First-principles data

We ran PBE0-1/3 on Cs3RbS2 (P-4m2) (at 1 GPa) and found that its theoretical VBM–CBM gap is 4.15 eV. When Co4S3OCl4 (P3m1, no. 156) is calculated with DFT-HSE06, the theoretical lowest direct band-gap energy E_dir is 2.592 eV and the directionally averaged hole effective mass (harmonic mean) is 1.758 m₀.